We ran MACE-MPA-0 (machine-learned potential) on the zinc platinum oxide Zn2PtO4 (No. 65) (remark: without LO-TO splitting) and found that its highest optical phonon frequency at Γ is 554 cm^-1.
When Zr2TiSSe5 (No. 8) (at 0.5 GPa) is calculated with rVV10 (remark: without LO-TO splitting), the highest optical phonon frequency at Γ is 299 cm^-1.
When Pb4Hg2Se5Te (P-3m1) is calculated with MACE-MPA-0 (machine-learned potential) (remark: without LO-TO splitting), the highest optical phonon frequency at Γ is 161 cm^-1.
When Zr4ZnSn (I422) is calculated with PET-OMat-S (machine-learned potential) (remark: without LO-TO splitting), the highest optical phonon frequency at Γ is 226 cm^-1.
We ran DFT-HSE06 on the Li-Pb compound Li3Pb (No. 225) (at 3 GPa) (remark: without LO-TO splitting) and found that its highest optical phonon frequency at Γ is 378 cm^-1.
We ran DFT-r2SCAN on LiCu2AsS4 (No. 121) (remark: without LO-TO splitting) and found that its highest optical phonon frequency at Γ is 371 cm^-1.
We ran DFT-PBEsol on the Sn-Bi compound SnBi3 (No. 25) (remark: without LO-TO splitting) and found that its highest optical phonon frequency at Γ is 91 cm^-1.
When the Mg-Nb-Ti compound Mg2Nb2Ti (No. 139) is calculated with DFT-PBEsol (remark: without LO-TO splitting), the highest optical phonon frequency at Γ is 250 cm^-1.
When the Ca-Y-Cu compound CaYCu4 (No. 216) is calculated with MACE-MPA-0 (machine-learned potential) (remark: without LO-TO splitting), the highest optical phonon frequency at Γ is 178 cm^-1.
When ordered Cs0.5Rb0.5BrF (No. 107) (at 3 GPa) is calculated with DFT-r2SCAN (remark: without LO-TO splitting), the highest optical phonon frequency at Γ is 304 cm^-1.
When the Mn-Ni-Ga compound MnNi3Ga2 (No. 164) is calculated with DFT-HSE06 (remark: doubtful; without LO-TO splitting), the highest optical phonon frequency at Γ is 264 cm^-1.
We ran DFT-PBEsol on ThNBr (No. 129) (-0.5% isotropic strain within the (001) plane) (remark: doubtful: it relaxed to a cell whose proportions differ from the given one's by over 8%; without LO-TO splitting) and found that its highest optical phonon frequency at Γ is 560 cm^-1.
When ordered Ge0.5Si0.5C (No. 160) (uniaxial strain ∥ [0001]: -0.5%) is calculated with DFT-r2SCAN (remark: without LO-TO splitting), the highest optical phonon frequency at Γ is 910 cm^-1.
When RaP2O6 (No. 162) (keeping the RaAs2O6 lattice) is calculated with DFT-PBEsol (remark: without LO-TO splitting), the highest optical phonon frequency at Γ is 785 cm^-1.
We ran DFT-PBEsol on the V-Rh-Ag compound VRh2Ag (No. 40) (remark: without LO-TO splitting) and found that its highest optical phonon frequency at Γ is 257 cm^-1.
Experimentally, Se (trigonal, P3121) at ambient pressure has a highest zone-centre phonon of 237 cm⁻¹ (A1 mode, Raman scattering). We ran rev-vdW-DF2 on trigonal Se (No. 152) (at 2 GPa) (remark: without LO-TO splitting) and found that its highest optical phonon frequency at Γ is 195 cm^-1.